SiBr3N(CH3)2* → N(CH3)2* + SiBr3* on the Si-terminated HfSi(210) surface (b < c < a) by harmonic transition-state theory on RPBE//rev-vdW-DF2 (remark: the path may rise further; a lower path, on which other bonds change too, may exist; only an estimate, as no saddle converged; the reactant is unbound in this method, so this means little) → decadic logarithm of the forward rate coefficient in s⁻¹ at 200 °C 2.6, decadic logarithm of the forward rate coefficient in s⁻¹ at 300 °C 4.1, decadic logarithm of the forward rate coefficient in s⁻¹ at 400 °C 5.1
B diffusion along the coincidence interface of Mo(001) with TiN(001), 8:9 lattice match, 45° rotation, strains of -0.7% and -0.7% in TiN by PBEsol (remark: the same calculation in r2SCAN missed its lab check; an idealized interface) → barrier to interstitial diffusion of B along [010] 1.50 eV, barrier to interstitial diffusion of B along [-100] 1.50 eV